Computed values

| crystal | space group | case | functional | remark | result |
|---|---|---|---|---|---|
| La2Pt6Zn | No. 164 | - | PET-OMAD-S (machine-learned potential) | - | formation energy -0.82 eV per atom |
| ScRhPtZn | No. 216 | - | GGA-PBEsol | - | density of states N(E) averaged over approximately E_F ± 0.4 eV 0.421 states/eV per atom |
| Li2AuSn2(001) | No. 141 | 9.8 Å thick | PBEsol+D3 | doubtful: it includes the strain energy of another functional's geometry | γ_surf 1.29 J/m2 |
| Sr3Zn2Sn4 | No. 12 | - | PET-MAD-S 1.6 (machine-learned potential) | - | cell volume per atom 28.5 Å³ per atom |
| La9CoNi2Bi3 | No. 164 | - | MACE-MPA-0 (machine-learned potential) | - | cell volume per atom 30.5 Å³ per atom |
| BaAgZn2(11-20) | No. 166 | 4.5 Å thick | HISS+SOC | - | work function Φ 2.91 eV |
| Ba2Au6Ge3(10-10) | No. 189 | 20.5 Å thick | r²SCAN+SOC | - | work function Φ 3.16 eV |
| Co2NiCu | No. 119 | - | HSE | - | density of states N(E) averaged over approximately E_F ± 0.2 eV 0.194 states/eV per atom; spin polarisation near the Fermi level 7.63 %; largest atomic spin magnetic moment 2.096 Bohr magnetons |
| Ta2W3(110) | No. 123 | 9.0 Å thick | GGA-PBEsol | - | density of states N(E) averaged over approximately E_F ± 0.2 eV 0.714 states/eV per atom |
| Mg14MnGa | No. 187 | - | GGA-PBEsol | - | density of states N(E) averaged over approximately E_F ± 0.4 eV 0.453 states/eV per atom; spin polarisation near the Fermi level -23.05 %; largest atomic spin magnetic moment 3.842 Bohr magnetons |
| Sc5RuAl4 | No. 123 | - | HSE | - | density of states N(E) averaged over approximately E_F ± 0.2 eV 0.272 states/eV per atom |
| Ga2V2O7(010) | No. 12 | 8.5 Å thick | PET-OMat-S (machine-learned potential) | - | γ_surf 0.74 J/m2 |